DFT results

When LuTmS₂Br₂ in No. 25 is calculated with r²SCAN+rVV10, the b-axis hole effective mass is 0.37 m_0, the effective mass of holes in the a direction is 0.76 m_0 and the m_h* along c is 5.3 m_0.

We ran r²SCAN+U on VTl₂F₆ in No. 71 and found that its effective density of states at the valence band edge at room temperature is 1.1e+21 cm⁻³, its E(VB) − E(VB−1) in the spin channel of the valence-band maximum is 1.46 eV and its energy separation between the spin-up and spin-down valence-band maxima is 1.45 eV.